First-principles data

In8La2SrBa5 in I4/mmm was studied in PET-OMat-S (machine-learned potential), where its average volume per atom equals 36.3 Å³/atom. Within SCAN+rVV10, IrPtBaSi2 in I-4m2 is found to have an average volume per atom of 20.5 Å³/atom. Nb2Ag in P4/nmm was studied in optPBE-vdW, where its average volume per atom equals 18.1 Å³/atom. Within DFT-PBEsol, PtPd7Mo in Imm2 is found to have an average volume per atom of 14.6 Å³/atom.